DFT results

At the r2SCAN level, CrB-type HfAl shows a volume per atom of 18.8 Å3/atom.